DFT results

GGA-PBEsol gives a neutral zirconium vacancy in ordered Hf0.75Zr0.25O2 [P-4m2, #115] (48-atom host supercell, chemical potentials taken from the elemental phases) a formation enthalpy of 16.56 eV. r²SCAN gives GaAl5N4AsP [P3, #143] a computed bandgap energy of 1.11 eV. LDA gives a (1 0 0) slab of ordered Ga0.4Al0.6As0.2Sb0.8 [Imm2, #44] (film 4.3 angstroms in thickness) a computed bandgap energy of 0.83 eV. rSCAN predicts that a (0 0 1) slab of CaC2 [Cmcm, #63] (film 11.9 angstroms in thickness) has an average DOS within approximately ±0.2 eV of the Fermi level of 0.205 states/eV per atom. PBE+D3(BJ) gives a (11-20) slab of AlInNSb [R3m, #160] (film 7.9 angstroms in thickness) (remark: doubtful: it includes the strain energy of another functional's geometry) a specific surface energy of 0.52 J m⁻². GGA-PBEsol predicts that a (1 1 0) slab of AgMg2Li [Fm-3m, #225] (film 4.7 angstroms in thickness) has an average DOS within approximately ±0.2 eV of the Fermi level of 0.569 states/eV per atom. r²SCAN gives tin-site antimony (site 2 of 2) in Sn2Nb [Fddd, #70] (12.5% Sb-doped) an average DOS within approximately ±0.4 eV of the Fermi level of 0.451 states/eV per atom. vdW-DF-C09 predicts that a (0 1 0) slab of CoReP [Pnma, #62] (film 5.7 angstroms in thickness) has a workfunction of 5.10 eV.